{"compound": "wolframite-type TaScO4", "system": "uniaxially strained by -2% along [010]", "method": "DFT-r2SCAN", "lattice constant a [Å]": 4.853, "lattice constant b [Å]": 5.576, "lattice constant c [Å]": 5.121, "density [g/cm³]": 6.951, "mean distance to the nearest neighbour [Å]": 1.951, "shortest distance from Sc to its first shell of neighbours [Å]": 2.076}
{"compound": "TlYK2I6", "space_group": "R3, no. 146", "method": "DFT-PBEsol", "hole mass (harmonic mean over directions) [m_e]": 1.280, "shear modulus (Hill average) [GPa]": 3.55, "Young's modulus (Hill average) [GPa]": 9.72, "elastic constant C11 [GPa]": 19.68, "elastic constant C12 [GPa]": 13.23}
{"compound": "Cu2SiS2Se", "space_group": "Imm2, no. 44", "method": "DFT-HSE06", "volume [Å³ per atom]": 18.9}
{"compound": "SnIn4O8", "space_group": "C2/m, no. 12", "method": "DD-RSH-CAM", "calculated smallest direct gap [eV]": 4.145}